DFT results

| formula | case | functional | remark | result |
|---|---|---|---|---|
| SiO2(101) (α-cristobalite) with a surface hydroxyl density of 4.9 nm⁻² in the form of single silanols | etch step (*O)3Si(OH) + HF(g) + NH3(g) → (*O)2SiF(OH) + *OH + NH3(g) (HF breaking the Si-O back bond, with NH3 as the proton's relay), 1.63 nm² surface cell | r2SCAN+rVV10 | this method missed its lab check on barriers; a barrierless path may exist; a higher saddle may lie on the way; the saddle covers only a later part of the step | transition-state energy (relative to the separated reactants) -0.72 eV |
| vitreous Si4O5N2 | reaction Si-O + HCl → Si-Cl + H-O of one molecule with one Si-O bond, single site chosen for a low-energy TS and product: bond length 1.64 Å, Si under attack bound to 3 O and 1 N, departing O bound to 2 Si with a bond angle of 94° | PBE0-D3(BJ) on r2SCAN+rVV10 geometries | barely checked against measurements; a learned potential made the glass; probably about 0.2 eV too low, to judge by coupled cluster on molecules | transition-state energy (relative to the free gas and the empty glass) 0.08 eV; activation barrier (from the molecule's lowest state beside the bond) 0.55 eV |
| vitreous As2Se3 | reaction As-Se + NH3 → As-NH2 + H-Se of one molecule with one As-Se bond, arithmetic mean across 3 typical bonds | r2SCAN on r2SCAN+rVV10 geometries | barely checked against measurements; a learned potential made the glass; probably about 0.2 eV too low, to judge by coupled cluster on molecules; at some sites the attacked bond doesn't fully break; a higher saddle may lie on the way; at some sites a higher saddle may lie on the way | transition-state energy (relative to the free gas and the empty glass) 1.62 eV |
| vitreous Si2N2O | reaction Si-N + CH3OH → Si-OCH3 + H-N of one molecule with one Si-N bond, lowest located in a site search for this bond type | r2SCAN+rVV10 | barely checked against measurements; a learned potential made the glass; probably about 0.2 eV too low, to judge by coupled cluster on molecules; the attacked bond doesn't fully break | transition-state energy (relative to the free gas and the empty glass) 0.90 eV |
| silicon-rich hydrogenated amorphous silicon nitride (SiN:H) with 13% H (modelled as Si52N56H16) | reaction Si-Si + HCl → Si-Cl + H-Si of one molecule with one Si-Si bond, at one 2.28 Å bond picked as typical, with the attacked Si bonded to 2 N and 2 Si, and the leaving Si to 2 N and 2 Si at angles of 86°, 102° and 119° to the bond | PBE0-D3(BJ) on r2SCAN+rVV10 geometries | barely checked against measurements; the glass is a bond-switching model; other bonds change too; probably about 0.2 eV too low, to judge by coupled cluster on molecules; the highest of 2 saddles; the attacked bond doesn't fully break | transition-state energy (relative to the free gas and the empty glass) 1.51 eV; activation barrier (from the molecule's lowest state beside the bond) 1.32 eV |
| vitreous La2Si2O7 | reaction La-O + NH3 → La-NH2 + H-O of one molecule with one La-O bond, arithmetic mean across 3 typical bonds | r2SCAN+rVV10 | barely checked against measurements; a learned potential made the glass; probably about 0.2 eV too low, to judge by coupled cluster on molecules; the search is unsure in glasses with a metal; at some sites the attacked bond doesn't fully break; a higher saddle may lie on the way; at some sites it includes a lasting rearrangement of the glass; at some sites a higher saddle may lie on the way | transition-state energy (relative to the free gas and the empty glass) 1.56 eV |